Calculated properties

1. TiHfPbSrO6 in I-4, tetragonal: DFT (PBEsol) conduction-band effective mass 0.78 mₑ
2. Ti4La2NaKO12 in Imm2, orthorhombic: DFT (PBE) (remark: doubtful) conduction-band effective mass 0.96 mₑ
3. Li4SSe in R-3m, rhombohedral: DFT (PBE) conduction-band effective mass 0.39 mₑ
4. AlIn4P3As2 in Cm, monoclinic: DFT-LDA conduction-band effective mass 0.04 mₑ
5. SnCdNa2Se4 in C2/m, monoclinic: revPBE (remark: doubtful: the gap is so narrow that the bands may be inverted) conduction-band effective mass 0.16 mₑ
6. LiNbO3-type magnesium titanate: DFT (PBEsol) conduction-band effective mass 1.79 mₑ
7. In2SeS in P3m1, sheet, 2 layers: GLLB-SC conduction-band effective mass 0.21 mₑ
8. Ti2ZrHfPb4O12 in Imm2, orthorhombic: revPBE (remark: doubtful) conduction-band effective mass 1.13 mₑ
9. In4Al2SbAs4P in P1, triclinic: DFT (PBEsol) (remark: doubtful: the gap is so narrow that the bands may be inverted) conduction-band effective mass 0.04 mₑ
10. InGa2Al2SbAs4 in Cm: DFT (PBE) (remark: doubtful: the gap is so narrow that the bands may be inverted) conduction-band effective mass 0.03 mₑ
11. ZnMgSi2O6 in Cm, monoclinic: DFT-LDA conduction-band effective mass 0.36 mₑ
12. GaInSSe in R3m, rhombohedral: PBEsol+D3(BJ) conduction-band effective mass 0.10 mₑ
13. WSSe in Cm, monoclinic, two-dimensional (2D) nanosheet, 2-layer: DFT (PBE) (remark: doubtful) conduction-band effective mass 0.73 mₑ
14. Al3Ga2P2As3 in Imm2, orthorhombic: DFT (PBEsol) conduction-band effective mass 0.20 mₑ
15. Ga5In3Se8 in Cm, monoclinic: PBE+D3(BJ) conduction-band effective mass 0.09 mₑ
16. Ga3AlIn4S4Se4 in Pm, monoclinic: PBE+rVV10L conduction-band effective mass 0.13 mₑ
17. Ga4Rb3CsS8 in C2, monoclinic: PBE+D3 conduction-band effective mass 0.32 mₑ
18. Mg6ZnCd3O10 in Pm: DFT (PBE) conduction-band effective mass 0.26 mₑ
19. NaYS2 in R-3m: r2SCAN meta-GGA (remark: doubtful) conduction-band effective mass 0.55 mₑ
20. PbBa3S2O10 in Cm, monoclinic: DFT (PBE) conduction-band effective mass 1.42 mₑ
21. ThTe3 (thorium tritelluride) in P21/m, monoclinic, two-dimensional (2D) nanosheet, 1-layer slab: rVV10 (remark: doubtful) conduction-band effective mass 0.28 mₑ
22. GaAlSc2O6 in R3, rhombohedral: DFT (PBEsol) conduction-band effective mass 0.70 mₑ
23. LiNaSe2 in P3m1, trigonal: PBE+D3(BJ) conduction-band effective mass 0.21 mₑ
24. SnSiO4 in I41md: TPSS conduction-band effective mass 0.28 mₑ
25. Sb2SeTe2 in R3m, sheet, 1 layer: r2SCAN+D4 conduction-band effective mass 0.12 mₑ
26. NaLiH4N2 in Fdd2: revPBE+D3(BJ) conduction-band effective mass 0.46 mₑ
27. LuGaO3 in Cm, monoclinic: DFT (PBEsol) conduction-band effective mass 0.30 mₑ
28. Al3AgNa2O6 in C2/m, monoclinic: r2SCAN+D4 conduction-band effective mass 0.41 mₑ
29. Sb2Se2S in Pnma, orthorhombic: PBE+D3(BJ) (remark: doubtful) conduction-band effective mass 0.34 mₑ
30. BaPb3HF7 in Amm2, orthorhombic: DFT (PBEsol) conduction-band effective mass 0.94 mₑ
31. β-GaS in P63/mmc, sheet, 2 layers: r2SCAN+D3(BJ) conduction-band effective mass 0.54 mₑ
32. Bi4SeS3I4 in Pm, monoclinic: DFT (PBEsol) conduction-band effective mass 0.30 mₑ